DFT results

Formula, Symmetry, Case, Functional, Remark, Formation energy E_f [eV]
BiMnNa, P4/nmm, "neutral native Mn interstitial, 24-site supercell, all Δμ = 0 relative to the elemental phases", PBEsol, -, 1.98
Ru₃W₃NbTa₅, Pm, "neutral W monovacancy (site 3 of 3), 24-site supercell, all Δμ = 0 relative to the elemental phases", r2SCAN, -, 2.59
VZr₂HfTe₈, P2/m, "neutral Te monovacancy (site 2 of 4), 24-site supercell, all Δμ = 0 relative to the elemental phases", vdW-DF-C09, doubtful: it includes the strain energy of another functional's geometry, 3.20
Al₃Ga₃ScN₇, Cm, "neutral H interstitial, 42-site supercell, all Δμ = 0 relative to the elemental phases", HSE06, doubtful: it includes the strain energy of another functional's geometry, 2.63
In₃Na, Pm3̄m, "neutral In monovacancy, 32-atom supercell, In-rich conditions", LDA, doubtful: it includes the strain energy of another functional's geometry, 0.70
In₃PAs₂, P3m1, "neutral As monovacancy (site 1 of 4), 48-site supercell, all Δμ = 0 relative to the elemental phases", SCAN+rVV10, doubtful: it includes the strain energy of another functional's geometry, 2.59
TiCsTe₂, C2/c, "neutral Te-on-Ti antisite, 32-site supercell, all Δμ = 0 relative to the elemental phases", PBEsol, -, 1.88
MgPb2S3, Immm, "neutral S-on-Pb antisite, 30-atom cell, from the pure elements", LDA, doubtful: it includes the strain energy of another functional's geometry, 3.03